Computed values

At the LAK level, the neutral aluminum self-interstitial (Al(i)) in D019 yttrium trialuminide (24 atoms/cell) shows a density of states N(E) averaged over approximately EF ± 0.4 eV of 0.258 states/eV per atom.
According to PW91, the (11-20) surface plane of PdBi (space group P6_3/mmc) (film 13.0 angstroms in thickness) (remark: doubtful: it includes the strain energy of another functional's geometry) has a surface energy σ of 0.68 J m⁻².
At the PET-OMat-S (machine-learned potential) level, an iron-for-palladium substitution (Fe(Pd)) in SnPd2Li (space group Fm-3m) (1 out of 16) shows a ΔE_sub of 1.66 eV.
At the SevenNet-l3i5 (machine-learned potential) level, Pb2SSe (space group P4/mmm) shows an average volume per atom of 28.6 Å3/atom.
According to r2SCAN meta-GGA, a cerium-for-indium substitution (Ce(In)) (5-fold site) in indium oxide (space group R3m) (1 out of 14) (remark: doubtful) has a ΔE_sub of -3.82 eV.
In the lab, bulk CoTi (Pm-3m) shows a band gap of 0 eV (a metal, no gap). According to r2SCAN meta-GGA, the (110) surface plane of CsCl-type CoTi (film 8.4 angstroms in thickness) (remark: doubtful) has a calculated band gap of 0.00 eV.
At the DFT (PBE) level, a neutral Ga vacancy (site 2 of 2) in Sc3Ga2AlN6 (space group Cm) (36-atom cell) shows a largest local spin magnetic moment μ_spin of 0.558 μ_B.
According to r2SCAN meta-GGA, AlB2-type vanadium diboride has a density of states N(E) averaged over approximately EF ± 0.4 eV of 0.370 states/eV per atom.